| Crystal | Space group | Case | Functional | Remark | DOS near EF (about ±0.2 eV) [states/eV per atom] |
|---|---|---|---|---|---|
| Al2CuAu4Mg (10-10) | R-3m | 6.4 Å film | vdW-DF3-opt1 | doubtful: the cells may differ in a second way, such as a distortion that only some of them made, so their differences needn't come from the stated change | 0.313 |